DFT results

hybrid DFT (HSE06) run on Ga vacancy with added 3 H near the interface of pseudomorphic Al0.25Ga0.75N on GaN(0001), 4.2 Å into the Al0.25Ga0.75N from interface 1, the Ga face, (0001), of GaN against Al0.25Ga0.75N (remark: one site in one model) finished: net spin moment, q = +1 = 1 μ_B, max. Hirshfeld spin per atom (N, q = +1) = 0.72 μ_B
PBE0-D3(BJ) on r2SCAN+rVV10 geometries run on non-crystalline Y2Si2O7, reaction Si-O + HF → Si-F + H-O of one molecule with one Si-O bond, at the bond with the lowest transition state found (remark: barely checked against measurements; a learned potential made the glass; probably about 0.2 eV too low, to judge by coupled cluster on molecules; the search is unsure in glasses with a metal; the molecule may have easier ways to react; the attacked bond doesn't fully break; includes the molecule's move from another atom, where it may react more easily) finished: reaction barrier measured from the molecule's most stable state beside the bond = 0.22 eV
r2SCAN with a full core hole run on amorphous ternary oxide containing gallium and zinc in a mole ratio of 1 to 2, O atom (neighbours Ga at 1.88 Å (which has 4 O), Zn at 1.92 Å (4 O), Zn at 2.05 Å (4 O), Zn at 2.18 Å (5 O)), defect-free, quenched sample 1, 1 eV broadening, energy scale calibrated to ZnO's measured peak (remark: not checked against measurements; a learned potential made the glass) finished: O K-edge XANES peak height (absolute cross section, peak 1 of 3) = 0.86 Mb, O K-edge XANES peak height (absolute cross section, 2nd of 3 peaks) = 1.00 Mb, σ_abs at the 3rd of 3 O K-edge peaks = 0.66 Mb
harmonic transition-state theory on RPBE//rev-vdW-DF2 run on bond scission in Mo(NH2)(CO)3* to give Mo(CO)3* and NH2* on a β-Mo2N(001) slab terminated by Mo and N atoms (remark: a ligand is bound by another atom than usual) finished: base-10 logarithm of the per-site reverse rate constant in s⁻¹ at 300 °C and unit coverages = 12.7
r2SCAN+rVV10 run on non-crystalline GeS2, reaction Ge-S + HBr → Ge-Br + H-S of one molecule with one Ge-S bond, at one 2.22 Å bond picked as typical, with the attacked Ge bonded to 4 S, and the leaving S to 2 Ge at an angle of 106° to the bond, at the transition state (remark: a learned potential made the glass; the highest of 2 saddles) finished: ν_imag (rest of the glass frozen) = 323 cm-1, interatomic distance from the attacked Ge center to the leaving-group S = 2.33 Å, internuclear distance r between the attacked germanium and the bromine of the attacking molecule = 3.52 Å, Br–H distance (Br from the molecule, H the transferred atom) = 2.40 Å, distance of the transferred hydrogen atom from the leaving sulfur atom = 1.37 Å
rev-vdW-DF2 run on elementary step *NiCl2 → *NiCl + *Cl on the Ni/Si-terminated (010) facet of NiSi in the cell setting with b < a < c (remark: this method missed its lab check; the saddle has no imaginary mode on a rigid slab; it probably has a faster way to split) finished: activation barrier relative to the adsorbed reactant = 0.02 eV, transition-state energy referenced to the vapour-phase reactant = -3.83 eV
TASK on r2SCAN geometries run on ZnSe (F-43m) with Li on 1.56% of the Zn sites (3.4×10²⁰ cm⁻³), periodic array of neutral dopants, at the undoped r2SCAN lattice, no spin-orbit coupling (remark: the same calculation in HSE06 missed its lab check) finished: calculated ΔEg (undoped host, same hole density, jellium background) = 0.012 eV, optical gap widening in a charged cell of the undoped host with as many holes and a uniform negative background = 0.184 eV, hole optical mass in the jellium-doped pure host at equal carrier density = 0.682 m0, unscreened plasma frequency ħω_p (undoped host, same hole density, compensating jellium) = 0.833 eV
DFT (r2SCAN) run on molybdenum (Im-3m), pair of substitutional copper (replacing molybdenum) and interstitial nitrogen atoms, 108-site supercell (remark: not checked against measurements; the interaction reaches far, so further shells and periodic images may matter) finished: binding energy of the lowest-energy configuration found (positive = attractive) = 0.806 eV
r2SCAN+rVV10 run on unsupported ZnO(100) film (NaCl structure, Fm-3m, 8 cation layers), 2×2 cell, with 4 H2O taken up on each face per 36 Å² cell (remark: not checked against measurements) finished: ECoN in cation layer 1 from the surface (mean of both sides) = 5.4, ECoN in cation layer 2 from the surface (mean of both sides) = 5.7, ECoN in cation layer 3 from the surface (mean of both sides) = 6.0, ECoN in cation layer 4 from the surface (mean of both sides) = 6.0
rev-vdW-DF2 run on CH3* on PF3-precovered Ir(111), 2.9 PF3 nm⁻², 1.03 nm² cell (remark: this method missed its lab check on clean surfaces) finished: Ead (negative = bound) = -2.26 eV, adsorption energy penalty vs. the clean surface (positive = weaker binding) = -0.04 eV
DFT (r2SCAN) run on monoclinic zirconium dioxide (P21/c), Si_Zr–Si_Zr, in its lowest form at each charge (remark: the supercell may bias an open shell's anisotropy; not checked against measurements) finished: rate of change of the formation energy with equibiaxial tensile strain in (001), charge +1, Fermi level at the top of the valence band = 335 meV/%, rate of change of formation energy with axial tensile strain, stress applied along [100] only, charge +1, electron chemical potential at the valence band maximum = 127 meV/%
HISS run on interstitial Cl near the interface of HfO2/SiO2 on Si(001) (model 2), 1.7 Å into the amorphous SiO2 from interface 4, the lower (001) face of Si against SiO2, bonded to 1 Si at charge +1, bonded to 1 Hf + 1 Si at charge -1, Fermi level at the VBM of Si, against Cl2 molecules (remark: one site in one model; its rebonding leaves an atom further out short of a bond; not checked against measurements) finished: ΔEf, charge state 0 = -0.67 eV